DFT results

A neutral Ni-on-Ge antisite defect (NiGe) in FeNi₆Ge (P4/mmm, #123) (32-atom host supercell, chemical potentials taken from the elemental phases) was studied in optB86b-vdW (remark: doubtful: it includes the strain energy of another functional's geometry), where its ΔEf equals 1.07 eV. the (100) Ca₂Pd₂Bi surface (C2/c, #15) (4.9 Å thick layer) was studied in PBEsol (remark: doubtful), where its electronic density of states near the Fermi level (within about 0.2 eV) equals 0.588 states/eV per atom. Within PBEsol, Te substituting for Se (site 1 of 4) in 4H-NbSe2 (P-6m2) (12.5% Te) is found to have an electronic density of states near the Fermi level (within about 0.4 eV) of 0.770 states/eV per atom. MnAu2Ga (Pmmm) was studied in r²SCAN+rVV10, where its electronic density of states near the Fermi level (within about 0.4 eV) equals 0.370 states/eV per atom and its highest spin magnetic moment among all atomic sites equals 4.240 μB. Cu substituting for Mo in ZrMo2O8 (P-3m1) (25% Cu) was studied in RS-DDH, where its calculated HOMO-LUMO gap equals 1.921 eV, its total spin moment per cell equals 2.995 μB and its highest spin magnetic moment among all atomic sites equals 0.873 μB. Within rVV10, HfSn₃Te₄ (I4mm, #107) is found to have an electronic density of states near the Fermi level (within about 0.4 eV) of 0.822 states/eV per atom and a max. Γ phonon freq. (computed cell) of 134.3 cm⁻¹. Within rev-vdW-DF2, a neutral C self-interstitial (Cᵢ) in NbW₃Mo₂C₃ (P3m1, #156) (36-atom host supercell, chemical potentials taken from the elemental phases) (remark: doubtful: it includes the strain energy of another functional's geometry) is found to have a ΔEf of 0.64 eV. Within r2SCAN, the (110) surface of Sr4Mg3Zn2 (C2/m) (4.3 Å film) (remark: doubtful) is found to have an electronic density of states near the Fermi level (within about 0.2 eV) of 0.928 states/eV per atom. Within MACE-MPA-0 (machine-learned potential), FePd4Co3Pt (Cm) is found to have a bulk modulus of 183 GPa. the (100) GaB₂P₃ surface (Imm2, #44) (10.1 Å thick layer) was studied in r2SCAN, where its electron affinity χ equals 4.77 eV. In on the Mg site (InMg) in MgAg₂TeSe₄ (Imma, #74) (substitution level 1/4) was studied in r²SCAN+SOC (remark: doubtful: it includes the strain energy of another functional's geometry), where its substitutional energy equals 1.08 eV. Within PET-MAD-S 1.6 (machine-learned potential), a neutral Ti-on-Mo antisite defect (TiMo) in Ti₃MoAl₂ (P3̄m1, #164) (54-atom host supercell, chemical potentials taken from the elemental phases) is found to have a ΔEf of 0.69 eV. Within r2SCAN, Nb substituting for Mo (site 2 of 2) in V5Mo3 (P4/mmm) (1 in 12) is found to have an electronic density of states near the Fermi level (within about 0.4 eV) of 1.132 states/eV per atom. A neutral La-on-Sb antisite in La4GaSb (C2/c) (24-atom cell) was studied in PBEsol, where its electronic density of states near the Fermi level (within about 0.4 eV) equals 1.145 states/eV per atom. Hf on the U site (HfU) in U₂N₃ (P3̄m1, #164) (substitution level 1/12) was studied in PBEsol, where its unit cell dimension a equals 3.645 Å, its lattice parameter c equals 5.649 Å, its average nearest-neighbor distance at the 7-coordinate dopant site equals 2.315 Å and its volume change per atom equals -1.130 %. the (112̄0) LaIrCoO₆ surface (P312, #149) (7.6 Å thick layer) was studied in PBEsol, where its electronic density of states near the Fermi level (within about 0.2 eV) equals 0.388 states/eV per atom, its spin polarization P close to the Fermi level equals -64.90 % and its highest spin magnetic moment among all atomic sites equals 1.690 μB. the (112̄0) Sc₄Ir₂Si surface (R3̄m, #166) (11.3 Å thick layer) was studied in r²SCAN+SOC (remark: doubtful: it includes the strain energy of another functional's geometry), where its γ_surf equals 1.48 J/m². Within HSE12s, Li₂BaSiSTeSe₂ (Cm, #8) is found to have a calculated Eg of 2.33 eV. Cr₄Al (I4/m, #87) was studied in PBEsol, where its ΔEf equals -0.06 eV per atom. Within HSE06, LiLuTe₂ (P3̄m1, #164) is found to have a unit cell dimension a of 4.243 Å, a lattice parameter c of 7.076 Å, a density of 6.578 g/cm³, a nearest-neighbor distance averaged over all atoms of 3.017 Å and a shortest interatomic distance d_min of 3.013 Å. the (100) Zr₃Cr₂N₅ surface (C2/m, #12) (4.4 Å thick layer) was studied in r2SCAN (remark: doubtful: the cell isn't fully relaxed), where its electron work function equals 4.01 eV. Within PBEsol+SOC, the (010) Fe₂P₂O₇ surface (C2/m, #12) (4.0 Å thick layer) (remark: doubtful: it includes the strain energy of another functional's geometry) is found to have a γ_surf of 0.62 J/m². The (100) surface of Cs2IrFCl5 (I4mm) (7.1 Å film) was studied in r2SCAN, where its nearest-neighbor distance averaged over all atoms equals 2.463 Å, its slab thickness between the outermost nuclei equals 6.559 Å and its shortest interatomic distance d_min equals 1.956 Å. Within SCAN+rVV10, Pb on the Al site (PbAl) in ordered Ga₁.₅Al₀.₅NP (Amm2, #38) (substitution level 1/4) (remark: doubtful: it includes the strain energy of another functional's geometry) is found to have a substitutional energy of 3.66 eV. Within PBEsol, the (100) Au₄InSnSb₂ surface (I4/mmm, #139) (14.1 Å thick layer) is found to have a γ_surf of 0.50 J/m². Within MS-B86bl, Y on the Sc site (YSc) in Sc₂Pd₈Te (P4/mmm, #123) (substitution level 1/6) (remark: doubtful: it includes the strain energy of another functional's geometry) is found to have a substitutional energy of 0.19 eV. the (112̄0) SrAgIn₂ surface (R3̄m, #166) (7.0 Å thick layer) was studied in HSE06, where its electronic density of states near the Fermi level (within about 0.2 eV) equals 0.369 states/eV per atom. Within optB88-vdW, a neutral Se-site vacancy (VSe) (site 2 of 5) in ordered W₀.₇₅Mo₀.₂₅Se₁.₂₅Te₀.₇₅ (P1, #1) (24-atom host supercell, chemical potentials taken from the elemental phases) (remark: doubtful: it includes the strain energy of another functional's geometry) is found to have a ΔEf of 2.92 eV. the (110) BaCa₂Mg surface (P4mm, #99) (5.8 Å thick layer) was studied in HSE06 (remark: doubtful), where its electronic density of states near the Fermi level (within about 0.2 eV) equals 0.933 states/eV per atom. the (110) Au₅Cu surface (P4/mmm, #123) (4.0 Å thick layer) was studied in HISS, where its electronic density of states near the Fermi level (within about 0.2 eV) equals 0.267 states/eV per atom. Within HSE06, a neutral Ni-site vacancy (VNi) (11-fold site) in ScNi₆P₄ (P6̄m2, #187) (supercell size: 33 atoms) is found to have an electronic density of states near the Fermi level (within about 0.4 eV) of 0.296 states/eV per atom. Within r²SCAN+rVV10, a free-standing 2D crystal of ordered InSe₀.₅S₀.₅ (Imm2, #44) (1-layer-thick film) (remark: doubtful: it includes the strain energy of another functional's geometry) is found to have a ΔEf of -0.64 eV per atom.